DFT results

Within LAK, V3Ag (space group Pm-3m) (remark: doubtful: it includes the strain energy of another functional's geometry) is found to have a ΔH<sub>f</sub> of 0.5 eV per atom.
Ni<sub>5</sub>PdGe<sub>3</sub> (space group Amm2, #38) was studied in MACE-MPA-0 (machine-learned potential), where its ΔH<sub>f</sub> equals -0.3 eV per atom.
PbSnTe<sub>2</sub> (space group Amm2, #38) was studied in rev-vdW-DF2, where its ΔH<sub>f</sub> equals -0.3 eV per atom.
Within SCAN, YLuLa<sub>2</sub>O<sub>6</sub> (space group P-3m1, #164) is found to have a ΔH<sub>f</sub> of -3.6 eV per atom.
Within LAK, hexagonal vanadium diboride is found to have a ΔH<sub>f</sub> of -0.8 eV per atom. As measured, VB2 (P6/mmm) has a formation enthalpy of -48.7 kcal/mol (298 K).
Within SOGGA, HfRu3Si4 (space group Pm) (remark: doubtful: it includes the strain energy of another functional's geometry) is found to have a ΔH<sub>f</sub> of -0.6 eV per atom.
Cd<sub>2</sub>SnS<sub>3</sub> (space group P-3m1, #164) was studied in DFT-PBEsol, where its ΔH<sub>f</sub> equals -0.5 eV per atom.
AuLi<sub>2</sub> (space group I4<sub>1</sub>/amd, #141) was studied in DFT-PBEsol, where its ΔH<sub>f</sub> equals -0.4 eV per atom.
Within r2SCAN+SOC, MgCd<sub>3</sub>ZnS<sub>3</sub>Se<sub>2</sub> (space group P1, #1) (P1 ordering, 47% unlike pairs) (remark: doubtful: it includes the strain energy of another functional's geometry) is found to have a ΔH<sub>f</sub> of -1.0 eV per atom.
Within DFT-r2SCAN, Sn<sub>3</sub>ZnS<sub>4</sub> (space group R-3m, #166) is found to have a ΔH<sub>f</sub> of -0.4 eV per atom.
Within SevenNet-l3i5 (machine-learned potential), RbAg3F6 (space group Cmmm) is found to have a ΔH<sub>f</sub> of -1.5 eV per atom.
Within BLYP, Ti<sub>2</sub>TaMoNi<sub>2</sub> (space group P4mm, #99) is found to have a ΔH<sub>f</sub> of -0.3 eV per atom.